Q: What does HSE06 on r2SCAN geometries give for an O atom (of a hydroxyl; neighbours Ga at 1.96 Å (which has 5 O), Zn at 2.07 Å (5 O), In at 2.55 Å (5 O); H at 1.000 Å; 1.0 Å from the defect) at interstitial H (charge -1; as a hydroxyl; nearest metals Ga at 2.6 Å, Zn at 2.6 Å, Zn at 2.8 Å, In at 2.9 Å and In at 3.1 Å) in amorphous InGaZnO4 (remark: such values missed their lab check; a learned potential made the glass; metals trap two of the electrons, and in HSE06 such forms are almost never as stable as charge +1)?
A: The quadrupole coupling C_Q of ¹⁷O is -4.29 MHz and the field-gradient asymmetry η is 0.70.

Task: estimate the HSE06 on r2SCAN geometries result for an O atom (bonded to 3 In; to 3 In and 1 Ga without the defect; 3.97 Å from the defect) at interstitial H (charge -1; as H on metal; nearest metals In at 1.9 Å, Ga at 2.4 Å, In at 2.6 Å, Ga at 2.9 Å and In at 3.0 Å) in a-InGaO (In:Ga = 2:1) (remark: such values missed their lab check; a learned potential made the glass; usually not the lowest form at this charge).
Answer: quadrupole coupling C_Q of ¹⁷O 2.00 MHz

Task: estimate the HSE06 on r2SCAN geometries result for an O atom (bonded to 4 In at 2.18 to 2.32 Å) in a-In–Ga–Zn–O with cation ratio In:Ga:Zn = 3:1:1 (no defects, quench #2) (remark: such values missed their lab check; a learned potential made the glass).
Answer: quadrupole coupling C_Q of ¹⁷O -1.95 MHz

Q: What does r2SCAN with semicore states give for an O atom (bonded to 1 In and 3 Zn at 1.99 to 2.18 Å) in a-In–Ga–Zn–O with cation ratio In:Ga:Zn = 1:1:4 (no defects, quench #4) (remark: such values missed their lab check; a learned potential made the glass)?
A: The quadrupole coupling C_Q of ¹⁷O is -2.09 MHz.